With r²SCANh, we obtain for Cd7Be8MgSi16As32 (I-4, tetragonal) a calculated band gap with spin-orbit coupling of 1.85 eV, a density of 4.56 g/cm³ and an energy above competing phases of 44 meV/atom.

With r²SCAN+U, we obtain for Ba8PbNi7F32 (P1) a calculated band gap with spin-orbit coupling of 4.37 eV.

Calculations on SnZr9O20 (C2/m, monoclinic) with HSE06 yield a calculated band gap with spin-orbit coupling of 4.88 eV.

Calculations on TaLu12Sb3O28 (C2/m, monoclinic) with r²SCANh yield a calculated band gap with spin-orbit coupling of 4.74 eV, a density of 9.30 g/cm³ and an energy above competing phases of 4 meV/atom.